Calculated properties

| Compound | Symmetry | System | Method | Calculated band gap Eg [eV] |
|---|---|---|---|---|
| sinoite (Si2N2O) | - | (010) surface plane, 11.1 Å thick film | HSE06@PBE | 4.55 |
| orthorhombic ordered Sn0.5Ge0.5O2 | F222 | - | GW (G₀W₀@PBE) | 2.97 |